* MgAg2SiS4(230) in #7: r²SCAN+rVV10 (remark: perhaps lowered by a distortion) specific surface energy 0.5 J m-2
* Ta5SeS(001) in #107: r²SCAN+rVV10 specific surface energy 0.3 J m-2
* V2B(103) in #140: DFT-r2SCAN specific surface energy 3.6 J m-2
* LaGaSe2 in R-3m, (0001) surface: DFT-r2SCAN (remark: may be polar) specific surface energy 0.7 J m-2
* YGa6 in P4/nbm, (211) surface: DFT-r2SCAN (remark: perhaps lowered by a distortion) specific surface energy 0.8 J m-2
* Pd3Te2(100) in #63: DFT-r2SCAN specific surface energy 0.6 J m-2
* InLaO(102) in #129: r²SCAN+rVV10 specific surface energy 0.8 J m-2
* η-Sn4Au(110) in #68: DFT-r2SCAN (remark: perhaps lowered by a distortion) specific surface energy 0.4 J m-2